First-principles data

CaI2/MoSeTe van der Waals heterostructure / r2SCAN+rVV10 / interlayer binding energy 11.1 meV Å⁻² / interlayer separation 3.94 Å / interfacial dipole -0.0605 eV
CaFI/WSeTe van der Waals heterostructure / r2SCAN+rVV10 / interlayer binding energy 12.7 meV Å⁻² / interlayer separation 3.92 Å / interfacial dipole -0.0606 eV
CdCl2/PdSe2 van der Waals heterostructure / r2SCAN+rVV10 / interlayer binding energy 10.3 meV Å⁻² / interlayer separation 3.32 Å / interfacial dipole -0.0764 eV
YOBr/SnS2 van der Waals heterostructure / r2SCAN+rVV10 / interlayer binding energy 11.0 meV Å⁻² / interlayer separation 3.50 Å / interfacial dipole -0.0488 eV
WSeTe/MoSe2 van der Waals heterostructure / r2SCAN+rVV10 / interlayer binding energy 17.8 meV Å⁻² / interlayer separation 3.73 Å / interfacial dipole -0.123 eV
Mo0.25W0.75S2/PtSTe van der Waals heterostructure / r2SCAN+rVV10 / interlayer binding energy 16.2 meV Å⁻² / interlayer separation 3.65 Å / interfacial dipole 0.0958 eV
MgBr2 on HfSe2 / r2SCAN+rVV10 / interlayer binding energy 10.8 meV Å⁻² / interlayer separation 3.59 Å / interfacial dipole -0.0764 eV
SnS on Mo0.75W0.25Se2 / r2SCAN+rVV10 / interlayer binding energy 19.4 meV Å⁻² / interlayer separation 3.38 Å / interfacial dipole -0.0679 eV